First-principles data

Ag₂LiPt₅ (space group No. 139), (001) biaxial strain, ε = -1.5% by r²SCAN → strain normal to the (001) plane 1.763 %
TaTi₄C₅ (space group No. 87), external pressure of 10 GPa by HSE → theoretical band gap 0.0 eV
CH3F2NOS (space group P-1), at 0.5 GPa by r²SCAN+D3(BJ) (remark: without LO-TO splitting) → top optical phonon 3161 cm-1
Co₃MoW₂ (space group No. 25) by rev-vdW-DF2 → theoretical band gap 0.0 eV
PdCo₆Rh (space group No. 187) by PBEsol+DMFT → largest lasting moment of a d shell in the paramagnet 0.990 μB, largest instantaneous moment of a d shell 1.697 μB, mass enhancement of the quasiparticles 2.436
HfSn4S4Se6 (space group P3m1) by rSCAN → mean electron mass 0.45 m_e
BSb (space group No. 136), +3.6% shear deformation between [110] and [001] by SOGGA11-X → theoretical smallest direct gap 2.913 eV
Cd₅Ag (space group No. 123) by PET-OMAD-S (machine-learned potential) (remark: without LO-TO splitting) → top optical phonon 143 cm-1
C₄H₁₂Br₂CuN₂₀ (space group No. 104) by HSE06+D3(BJ) (remark: without LO-TO splitting) → top optical phonon 3638 cm-1
Ba₄Ge₃O₁₀ (space group No. 139) by MACE-MPA-0 (machine-learned potential) → volume 14 Å³/atom
Zr2Hf4TaMoGe4 (space group I4mm) by AM05 → density of states within about 0.4 eV of the Fermi level 0.678 states/eV per atom
CuZr (space group R-3m) by PET-MAD-S 1.6 (machine-learned potential) (remark: doubtful: it relaxed to a cell whose proportions differ from the given one's by over 8%) → volume 18 Å³/atom
Al₂La₂ZnMg (space group No. 71) by r²SCAN → elastic Debye temperature 253.5 K
MnScLi₂Se₄ (space group No. 10) by PBEsol+DMFT → largest lasting moment of a d shell in the paramagnet 4.020 μB, largest instantaneous moment of a d shell 4.133 μB
SnInBa₂P (space group No. 11) by SevenNet-0 (machine-learned potential) → volume 35 Å³/atom
Ga₂CuIr₂FeTi₂ (space group No. 115), (001) biaxial strain, ε = -1% by r²SCAN → density of states within about 0.2 eV of the Fermi level 0.378 states/eV per atom, spin polarisation near the Fermi level 14.77 %, largest spin moment on one atom 1.966 μB
C (space group No. 12), +1% uniaxial deformation along [100], cell otherwise fixed by mBJ → theoretical smallest direct gap 5.592 eV; vs measured: unstrained C (diamond, Fd-3m): smallest direct gap = 7.02 eV (single crystal, 295 K, reflectance)
SiGe₅ (space group No. 11) by GGA-PBEsol → volume 22 Å³/atom
In2S2Te (space group Immm), on the lattice of Sc2S2Te by GGA-PBEsol → density of states within about 0.2 eV of the Fermi level 0.257 states/eV per atom
RbClF (space group I4/mmm) by TM → volume 24 Å³/atom
Ni₂Fe₅ (space group No. 12) by EAM (force field) → shear modulus (Hill average) 60.84 GPa, Young's modulus (Hill average) 161.6 GPa, Poisson's ratio (Hill average) 0.328, longitudinal speed of sound in a polycrystal 5.423 km/s, transverse speed of sound in a polycrystal 2.743 km/s, elastic Debye temperature 404.0 K
TlAuCl₄ (space group No. 12) by HSE → theoretical smallest direct gap 2.338 eV
double perovskite YBa₂SbO₆ (space group No. 225) by mBJ (remark: doubtful) → hole mass (harmonic mean over directions) 1.701 m_e
SnNi₂Sr₂Si₃ (space group No. 8), +1.5% uniaxial strain parallel to [100] by r²SCAN → volume 20 Å³/atom